First-principles data

MACE-MPA-0 (machine-learned potential) gives CdBeSSe in P3m1 a lowest zone-centre optic mode frequency (negative when imaginary) of 90.27 1/cm.